Computed values

compound, symmetry, case, method, result
In4GeAs3, No. 121, -, r2SCAN+rVV10, shear modulus 16 GPa; Young's modulus 45 GPa
CsCl-type ScRu, -, -, G₀W₀@r2SCAN, lifetime of electrons at 2 eV by G0W0 9.7 fs; inelastic mean free path of electrons at 2 eV by G0W0 4.4 nm; inelastic mean free path of electrons at 5 eV by G0W0 1.1 nm; lifetime of holes at 2 eV by G0W0 3.1 fs; inelastic mean free path of holes at 2 eV by G0W0 0.9 nm
CaSnSe2, No. 166, -, r2SCAN+rVV10, bulk modulus 54 GPa
Mg4GaB4N, No. 164, -, r²SCAN, shear modulus 63 GPa; Young's modulus 156 GPa
KCaH3, No. 62, -, r²SCAN, shear modulus 17 GPa; Young's modulus 43 GPa
Ta5CN4, No. 38, start: r²SCAN, G₀W₀@r2SCAN, lifetime of electrons at 2 eV by G0W0 11.5 fs; inelastic mean free path of electrons at 2 eV by G0W0 6.3 nm; lifetime of holes at 2 eV by G0W0 3.4 fs; inelastic mean free path of holes at 2 eV by G0W0 1.2 nm; inelastic mean free path of electrons at 5 eV by G0W0 1.1 nm
InSnGeAs, R3m, (11-20) surface, r2SCAN+rVV10, ionization potential 4.76 eV
K3Bi2InS6, R-3m, -, r2SCAN+rVV10, magnetic moment 0.00 μB/atom